Computed values

Task: estimate the rev-vdW-DF2//r²SCAN+rVV10 result for the reaction AlCH3(g) + H* → AlH(CH3)* (insertion in a surface bond) at a surface In atom on InN (0001) face covered with adsorbed hydrogen (H on 3 of every 4 surface atoms, 1.30 nm² slab cell) (remark: not checked against measurements; a carrier lies partly on the slab's underside).
Answer: adsorption energy before reaction (negative if bound) -2.35 eV and reaction energy relative to the separated reactants -2.30 eV

Task: estimate the RPBE//r²SCAN+rVV10 result for the reaction GaMe3 → GaMe2* + Me* (dissociative adsorption) on clean ZnO(10-10) (wurtzite) (1.34 nm² surface cell) (remark: not checked against measurements).
Answer: adsorption energy before reaction (negative if bound) -0.48 eV and reaction energy relative to the separated reactants -0.46 eV